Computed values

[LDA] orthorhombic Co-Fe-Pt-Ni compound CoFePt2Ni4 (#47), -1.6% biaxial strain in the (001) plane: density of states within about 0.2 eV of the Fermi level = 1.370 states/eV per atom, spin polarisation near the Fermi level = -57.59 %, largest spin moment on one atom = 2.690 μB, energy relative to the unstrained cell = 6.131 meV/atom, mean in-plane stress, positive in tension = -5.237 GPa